1. Ag3Sb3Bi2 (Pm), at 1.5 GPa: revTPSS DOS near EF (about ±0.2 eV) 0.401 states/eV per atom
2. ZnSiAsSb (R3m), -1% biaxial strain in the (0001) plane: DFT (PBE) DOS near EF (about ±0.2 eV) 0.353 states/eV per atom, average electron speed at the Fermi level 4.396 10⁵ m/s, E_strained − E_unstrained 1.983 meV atom⁻¹, average in-plane stress (tensile positive) -1.085 GPa
3. FeCoB2 (Amm2): DFT (PBE) DOS near EF (about ±0.2 eV) 0.630 states/eV per atom, average electron speed at the Fermi level 2.050 10⁵ m/s, spin polarisation in the vicinity of the Fermi level -30.33 %, largest atomic spin magnetic moment 0.981 Bohr magnetons
4. hexagonal GeSb2Te4 (R-3m): rev-vdW-DF2 DOS near EF (about ±0.2 eV) 0.306 states/eV per atom
5. 2H-Ag, +1.5% biaxial strain in the (11-20) plane: r2SCAN meta-GGA DOS near EF (about ±0.2 eV) 0.275 states/eV per atom, average electron speed at the Fermi level 13.98 10⁵ m/s
6. cubic LaTiO3, -1.2% biaxial strain in the (001) plane: WC DOS near EF (about ±0.2 eV) 0.384 states/eV per atom, E_strained − E_unstrained 4.095 meV atom⁻¹, average in-plane stress (tensile positive) -4.892 GPa
7. Pt-Cu compound PtCu2 (C2/m): DFT (PBEsol) DOS near EF (about ±0.2 eV) 0.461 states/eV per atom
8. C15 SrPt2: r2SCAN meta-GGA DOS near EF (about ±0.2 eV) 0.611 states/eV per atom, GH 53.66 GPa, VRH-averaged elastic modulus E 141.2 GPa, elastic constant C11 186.3 GPa, elastic constant C12 98.74 GPa, elastic constant C44 61.49 GPa